Calculated properties

According to rev-vdW-DF2, CH₃CH₂OH* → CH₃CHOH* + H* on Cp-precovered Rh(111) (1.9 Cp/nm²) (1.57 nm² cell) (remark: this method missed its lab check on clean surfaces' barriers; any barrier to entering the layer is left out) has an apparent activation energy relative to the gas-phase reactant of -0.01 eV.
At the optB88-vdW//rev-vdW-DF2 level, the surface reaction CH₃CH(CH₃)OH* → CH₃C(CH₃)OH* + H* on the (111) face of iridium at an initial methylcyclopentadienyl (MeCp) coverage of 1.9 nm⁻² (1.61 nm² cell) (remark: the same calculation in rev-vdW-DF2 missed its lab check on clean surfaces' barriers; any barrier to entering the layer is left out) shows an apparent activation energy relative to the gas-phase reactant of 0.03 eV.
According to RPBE//rev-vdW-DF2, AlH(CH₃)₂* → AlH(CH₃)* + CH₃* on F-precovered, Al-terminated RuAl(100) (13.0 F/nm²) (1.07 nm² cell) (remark: the barrier may be too high, as the path starts above the reactants' lowest state; the saddle has no imaginary mode on a rigid slab; the surface itself rearranges; the layer rearranges into a higher form than its reference, and a lower one may exist; any barrier to entering the layer is left out; the saddle is mainly another motion than the bond's breaking) has an apparent activation energy relative to the gas-phase reactant of 0.88 eV.
At the optB88-vdW//rev-vdW-DF2 level, the reaction SiH2Cl2* → SiHCl2* + H* on Si-terminated TaSi2(10-12) precovered with 17.7 Ta per nm² (1.53 nm² cell) (remark: the same calculation in rev-vdW-DF2 missed its lab check on clean surfaces' barriers; the layer has a lower arrangement that the search missed; the barrier may be far too high, as the path may not begin at the reactant's lowest pose; the saddle is mainly another motion than the bond's breaking; further bonds break past the saddle) shows an apparent activation energy relative to the gas-phase reactant of -0.81 eV.
According to rev-vdW-DF2, the reaction (CH3)2NNH2* → CH3N(CH2)NH2* + H* on Mo(110) precovered with 3.6 PF3 per nm² (1.12 nm² cell) (remark: this method missed its lab check on clean surfaces' barriers; any barrier to entering the layer is left out) has an apparent activation energy relative to the gas-phase reactant of -1.59 eV.
At the RPBE//rev-vdW-DF2 level, CH₃OH* → CH₃O* + H* on Ru(101̄5) with 1.2 2,3-dimethylbutadiene molecules per nm² preadsorbed (1.69 nm² cell, dmbd: 2,3-dimethylbutadiene) (remark: any barrier to entering the layer is left out) shows an apparent activation energy relative to the gas-phase reactant of 0.32 eV.
According to RPBE//rev-vdW-DF2, the elementary step NH₃* → NH₂* + H* on the Si termination of NbSi₂(101̄2) at 5.9 nm⁻² N precoverage (1.53 nm² cell) (remark: the layer has a lower arrangement that the search missed; the surface itself rearranges; counts from the reactant's rearranged layer; the top may be too high, as its layer is in a higher form than the reactant's; any barrier to entering the layer is left out) has an apparent activation energy relative to the gas-phase reactant of 0.57 eV.
At the RPBE//rev-vdW-DF2 level, the elementary step AlI₃* → AlI₂* + I* on the Al termination of Al₃Ti(110) at 10.0 nm⁻² Cl precoverage (1.4 nm² cell) (remark: the layer has a lower arrangement that the search missed; the surface itself rearranges; may include a further rebuilding of the surface) shows an apparent activation energy relative to the gas-phase reactant of 1.61 eV.
According to rev-vdW-DF2, the reaction Ni(CH2CHCH2)(Cp)* → Ni(CH2CCH2)(Cp)* + H* on Ni-terminated δ-Ni2Si(100) (axes b < a < c) precovered with 2.9 N(CH3)2 per nm² (1.05 nm² cell) (remark: this method missed its lab check on clean surfaces' barriers; the layer rearranges into a higher form than its reference, and a lower one may exist) has an apparent activation energy relative to the gas-phase reactant of -0.23 eV.
At the rev-vdW-DF2 level, the reaction AlH3(N(CH3)3)* → AlH3* + N(CH3)3* on Al-terminated Al3Ta(110) precovered with 7.2 Br per nm² (1.4 nm² cell) (remark: this method missed its lab check on clean surfaces' barriers; the layer has a lower arrangement that the search missed; the surface itself rearranges; may include a further rebuilding of the surface; the saddle is mainly another motion than the bond's breaking) shows an apparent activation energy relative to the gas-phase reactant of -0.42 eV.
At the optB88-vdW//rev-vdW-DF2 level, the reaction Ti(CH3CH(CH3)O)4* → Ti(CH3CH(CH3)O)3(CH3C(CH3)O)* + H* on Si-terminated C54-TiSi2(111) precovered with 7.7 Cl per nm² (1.82 nm² cell) (remark: the same calculation in rev-vdW-DF2 missed its lab check on clean surfaces' barriers; the surface itself rearranges; the layer rearranges into a higher form than its reference, and a lower one may exist; may include a further rebuilding of the surface; any barrier to entering the layer is left out) shows an apparent activation energy relative to the gas-phase reactant of 0.30 eV.
According to optB88-vdW//rev-vdW-DF2, the reaction Al(CH3)2Cl* → Al(CH3)2* + Cl* on Al/Ir-terminated IrAl(110) precovered with 15.6 Ir per nm² (1.02 nm² cell) (remark: the same calculation in rev-vdW-DF2 missed its lab check on clean surfaces' barriers; the barrier may be far too high, as the path may not begin at the reactant's lowest pose) has an apparent activation energy relative to the gas-phase reactant of -2.08 eV.
According to r2SCAN+rVV10//rev-vdW-DF2, the reaction Mo(N(CH3)2)4* → Mo(N(CH3)2)3* + N(CH3)2* on Si-terminated tetragonal MoSi2(112) precovered with 4.8 H per nm² (1.65 nm² cell) (remark: the same calculation in rev-vdW-DF2 missed its lab check on clean surfaces' barriers; the saddle has no imaginary mode on a rigid slab; the surface itself rearranges; any barrier to entering the layer is left out) has an apparent activation energy relative to the gas-phase reactant of -2.93 eV.
At the optB88-vdW//rev-vdW-DF2 level, SiH₂I₂* → SiHI₂* + H* on NiSi₂(111), Si-terminated, 5.2 CH₂CHCH₂ nm⁻² precoverage (1.15 nm² cell) (remark: the same calculation in rev-vdW-DF2 missed its lab check on clean surfaces' barriers; the layer has a lower arrangement that the search missed; the surface itself rearranges; the search may have missed a lower arrangement of the layer; the barrier may be too low, as DFT didn't follow the whole path) shows an apparent activation energy relative to the gas-phase reactant of 0.62 eV.
At the RPBE//rev-vdW-DF2 level, the formation of AlI₂* and I* from AlI₃* on the Al/Co-terminated CoAl(110) slab with PF₃ preadsorbed at a surface density of 3.3 nm⁻² (0.91 nm² cell) (remark: the layer rearranges into a higher form than its reference, and a lower one may exist) shows an apparent activation energy relative to the gas-phase reactant of 0.61 eV and a transition-state energy relative to that on the clean surface, both referenced to the gas phase of 2.59 eV.
At the optB88-vdW//rev-vdW-DF2 level, the dissociation of adsorbed WCl₆ into adsorbed WCl₅ and Cl on I-covered, Si-terminated tetragonal WSi₂(112) (4.8 I nm⁻²) (1.24 nm² cell) (remark: the same calculation in rev-vdW-DF2 missed its lab check on clean surfaces' barriers; the saddle has no imaginary mode on a rigid slab; the layer rearranges into a higher form than its reference, and a lower one may exist) shows an apparent activation energy relative to the gas-phase reactant of -0.37 eV.
According to rev-vdW-DF2, the reaction HCl* → Cl* + H* on Si-terminated MnP-type RhSi(011) (axes b < a < c) precovered with 15.2 F per nm² (1.58 nm² cell) (remark: this method missed its lab check on clean surfaces' barriers; the layer has a lower arrangement that the search missed; the surface itself rearranges; the layer rearranges into a lower form than its reference; may include a further rebuilding of the surface; the layer is metastable; only an estimate, as no saddle converged; a reactant or product has no intact minimum) has an apparent activation energy relative to the gas-phase reactant of 0.12 eV and a transition-state energy relative to that on the clean surface, both referenced to the gas phase of 0.36 eV.
At the rev-vdW-DF2 level, the reaction Sc(Me-amd)3* → Sc(Me-amd)2* + Me-amd* on Al/Sc-terminated Al3Sc(111) precovered with 2.0 Me-amd per nm² (2.03 nm² cell, Me-amd: N,N'-dimethylacetamidinate) (remark: this method missed its lab check on clean surfaces' barriers; the layer rearranges into a higher form than its reference, and a lower one may exist; any barrier to entering the layer is left out) shows an apparent activation energy relative to the gas-phase reactant of 0.21 eV.
According to r2SCAN+rVV10//rev-vdW-DF2, the reaction Si2Cl6* → 2 SiCl3* on Si-terminated Mo3Si(110) precovered with 3.0 PF3 per nm² (1.35 nm² cell) (remark: the same calculation in rev-vdW-DF2 missed its lab check on clean surfaces' barriers; the layer rearranges into a higher form than its reference, and a lower one may exist; any barrier to entering the layer is left out; only an estimate, as no saddle converged) has an apparent activation energy relative to the gas-phase reactant of 0.32 eV.
According to RPBE//rev-vdW-DF2, the reaction Si2Cl6* → 2 SiCl3* on Si-terminated PtSi(011) (axes b < a < c) precovered with 3.8 CH3 per nm² (1.58 nm² cell) (remark: the path may rise further; only an estimate, as no saddle converged; further bonds break past the saddle) has an apparent activation energy relative to the gas-phase reactant of 1.62 eV.
According to RPBE//rev-vdW-DF2, the reaction Co(iPr-dad)2* → Co(iPr-dad)* + iPr-dad* on Co/Si-terminated CoSi(100) precovered with 5.1 Cl per nm² (1.56 nm² cell, iPr-dad: 1,4-diisopropyl-1,4-diazabutadiene) (remark: the barrier may be far too high, as the path may not begin at the reactant's lowest pose; the surface itself rearranges; the layer rearranges into a higher form than its reference, and a lower one may exist; a lower path may have been missed; DFT didn't follow the whole path) has an apparent activation energy relative to the gas-phase reactant of 4.01 eV.
According to RPBE//rev-vdW-DF2, the reaction Ni(tmeda)Cl2* → Ni(tmeda)Cl* + Cl* on Ni/Si-terminated NiSi(111) precovered with 2.6 N(CH3)2 per nm² (1.54 nm² cell, tmeda: tetramethylethylenediamine) (remark: the barrier may be too high, as the path starts above the reactants' lowest state; any barrier to entering the layer is left out; may be bound too weakly, as this method favours another spin) has an apparent activation energy relative to the gas-phase reactant of 2.64 eV.
According to RPBE//rev-vdW-DF2, the reaction Cu(P(CH3)3)(Cp)* → Cu(cyclo[CCHCHCHCH])(P(CH3)3)* + H* on Al-terminated θ-CuAl2(001) precovered with 3.3 (Cp) per nm² (1.83 nm² cell) (remark: the surface itself rearranges; the layer rearranges into a higher form than its reference, and a lower one may exist; the search may have missed a lower arrangement of the layer; any barrier to entering the layer is left out) has an apparent activation energy relative to the gas-phase reactant of 2.79 eV.
According to rev-vdW-DF2, the reaction SiH3N(CH3)2* → SiH2N(CH3)2* + H* on Si-terminated IrSi(011) (axes b < a < c) precovered with 3.8 PF3 per nm² (1.57 nm² cell) (remark: this method missed its lab check on clean surfaces' barriers; the layer rearranges into a higher form than its reference, and a lower one may exist; any barrier to entering the layer is left out) has an apparent activation energy relative to the gas-phase reactant of -0.35 eV.